1. Sr9Lu3ScGa2O18 (No. 165), gap: HSE06, wavelength: 589, thickness: 500: r2SCAN with independent particles and HSE06's gap, at long wavelengths static refractive index in the independent-particle approximation 1.91, zero-frequency birefringence at the independent-particle level 0.067
2. NdZnAsO (R-3m), gap: HSE06, wavelength: 589, thickness: 500: r2SCAN with independent particles and HSE06's gap, at long wavelengths static refractive index in the independent-particle approximation 2.88, zero-frequency birefringence at the independent-particle level 0.016
3. CaGe2O5 (Pbam), gap: HSE06, wavelength: 589, thickness: 500: r2SCAN with independent particles and HSE06's gap, at long wavelengths static refractive index in the independent-particle approximation 1.86, zero-frequency birefringence at the independent-particle level 0.068
4. Ti16Ge8O47Te (No. 1), gap: HSE06, wavelength: 589, thickness: 500: r2SCAN with independent particles and HSE06's gap, at long wavelengths static refractive index in the independent-particle approximation 1.73, zero-frequency birefringence at the independent-particle level 0.035
5. Cs4GeSiAs4 (No. 23), gap: HSE06, wavelength: 589, thickness: 500: r2SCAN with independent particles and HSE06's gap, at long wavelengths static refractive index in the independent-particle approximation 2.48, zero-frequency birefringence at the independent-particle level 0.365
6. Rb2GdScO4 (No. 10), gap: HSE06, wavelength: 589, thickness: 500: r2SCAN+rVV10 with independent particles and HSE06's gap, at long wavelengths static refractive index in the independent-particle approximation 1.88, zero-frequency birefringence at the independent-particle level 0.078